| Crystal | Symmetry | Case | Theory | Substitution energy E_sub [eV] |
|---|---|---|---|---|
| NbVO5 | Pnma, no. 62 | In incorporated on the vanadium sublattice, on 1 of 4 sublattice sites | r²SCAN | 8.46 |